Calculated properties

Compound  Symmetry  System  Theory  Remark  Surface energy γ [J/m^2]
Y3PtZn3Si2  P-62m  (10-10) surface, 17.6 Å film  r2SCAN+D3(BJ)-ATM  -  1.6
rhombohedral AlGa3P3Sb  R3m  (11-20) surface plane, t_film = 6.0 Å  DFT-HSE06  -  0.7
orthorhombic Cd3Se2Te  Imm2  (010) surface plane, t_film = 13.2 Å  DFT-PBEsol  -  0.3
FeSi-type AlPt  -  (001) surface plane, t_film = 9.7 Å  DFT-r2SCAN  -  1.5
LiAuH2  R-3m  (11-20) surface, 4.7 Å film  r2SCAN+D3(BJ)-ATM  -  0.5
BaPbHgO2Br2  Cm  (010) surface, 10.3 Å film  DFT-r2SCAN  -  0.4
orthorhombic PdSiTi  Pnma  (010) surface plane, t_film = 7.5 Å  DFT-HSE06  doubtful: it includes the strain energy of another functional's geometry  2.4
monoclinic Ag8Au3  C2/m  (100) surface plane, t_film = 13.1 Å  EAM (force field)  -  1.1
NaCl-type thorium monocarbide  -  (001) surface plane, t_film = 7.9 Å  r2SCAN+SOC  -  1.0
monoclinic AuBr5La4  C2/m  (010) surface plane, t_film = 6.1 Å  DFT-PBEsol  -  0.6
tetragonal AsMnO8Y2  I-4m2  (100) surface plane, t_film = 3.5 Å  r2SCAN+rVV10  doubtful: it includes the strain energy of another functional's geometry  0.9
cubic CoGaGe  F-43m  (110) surface plane, t_film = 7.9 Å  DFT-r2SCAN  -  1.3
FePtCu2  P4mm  (110) surface, 5.7 Å film  MACE-MPA-0 (machine-learned potential)  -  1.7
rhombohedral PdSr2Zn  R3m  (11-20) surface plane, t_film = 8.8 Å  r2SCAN+SOC  doubtful: it includes the strain energy of another functional's geometry  0.6
monoclinic NiPd2Te4  C2/m  (001) surface plane, t_film = 11.6 Å  DFT-r2SCAN  -  0.7
HfZr2NbN4  P4/mmm  (110) surface, 9.0 Å film  DFT-HSE06  doubtful: it includes the strain energy of another functional's geometry  1.4
monoclinic AsBi3Se2  C2/c  (010) surface plane, t_film = 6.9 Å  PET-OMat-S (machine-learned potential)  -  0.4
hexagonal Au2In3PtY3  P-62m  (10-10) surface plane, t_film = 6.6 Å  r2SCAN+SOC  doubtful: it includes the strain energy of another functional's geometry  1.4
monoclinic Pb2SeTe  C2/m  (010) surface plane, t_film = 4.4 Å  DFT-HSE06  -  0.2
orthorhombic Cl5CsPb2  Immm  (100) surface plane, t_film = 4.3 Å  DFT-r2SCAN  -  0.2
Fe2Pt3Ni  P4/mmm  (110) surface, 7.6 Å film  EAM (force field)  -  2.6
rhombohedral S2Sc3  R-3m  (11-20) surface plane, t_film = 3.6 Å  MACE-MPA-0 (machine-learned potential)  -  1.0
cubic AuInMg  F-43m  (110) surface plane, t_film = 4.5 Å  r2SCAN+SOC  -  0.9
trigonal Ca2SrTe3  P-3m1  (10-10) surface plane, t_film = 11.8 Å  DFT-PBEsol  -  0.9
orthorhombic AgAl2SiSr  Imm2  (100) surface plane, t_film = 4.2 Å  DFT-r2SCAN  -  1.0
tetragonal YZnZr2  P4mm  (110) surface plane, t_film = 9.3 Å  DFT-PBEsol  -  1.4
hexagonal AsIrZr  P-6m2  (11-20) surface plane, t_film = 10.8 Å  DFT (LDA)  doubtful: it includes the strain energy of another functional's geometry  2.1
orthorhombic Ba2F6Pb  Immm  (001) surface plane, t_film = 6.4 Å  MACE-MPA-0 (machine-learned potential)  -  0.6
Fe4Pt5Ni  P4/mmm  (101) surface, 10.6 Å film  DFT-r2SCAN  -  2.1
orthorhombic Fe2GeO5  Cmcm  (001) surface plane, t_film = 4.7 Å  DFT-PBEsol  -  0.6
trigonal CoCu2Ni  P3m1  (11-20) surface plane, t_film = 6.2 Å  DFT-PBEsol  -  2.3
orthorhombic BPtV  Cmcm  (001) surface plane, t_film = 7.3 Å  DFT-HSE06  doubtful: it includes the strain energy of another functional's geometry  3.0